HSE06 run on Cu₂GeTe₃ (Cc, No. 9) finished: computed lowest direct bandgap = 0.31 eV, computed SOC-corrected band gap = 0.00 eV
r2SCAN run on Mn2Pt5Cu (Cmmm) finished: calculated density = 16.40 g cm⁻³, decomposition energy ΔE_d (compound minus competing phases) = 15 meV per atom, energy of cohesion = 5.33 eV per atom, N(E_F) = 0.58 per eV per atom
revTPSS run on Sc₄Zr₂Nb₄GeC₈ (P2/m, No. 10), Heᵢ (remark: in a cell of 38 atoms) finished: He–host binding energy for a single guest atom = -0.75 eV, relaxation volume Ω_rel of an interstitial helium atom = 3.9 Å³
r2SCAN+U run on NiSnF₄ (P1̄, No. 2) finished: modulus of rigidity = 32 GPa, Young's modulus E = 74 GPa